Computed values

1. SnTe$_3$ (1 1 0) surface (space group P4/nmm), film thickness 9.3 Å: HSE06 (remark: doubtful) vacuum work function 4.36 eV
2. YSc$_5$S$_6$ (0 1 0) surface (space group C2/m), film thickness 16.5 Å: LDA (remark: doubtful: it includes the strain energy of another functional's geometry) surface energy σ 1.24 J/m^2